rhombohedral RbHoSe2(10-11) surface in R-3m, No. 166, outermost layer a half-occupied layer of Rb, subsurface Se
functional: r²SCAN+rVV10
remark: 4f levels left out
mean tensile surface stress (τ11 + τ22)/2: 0.5 N/m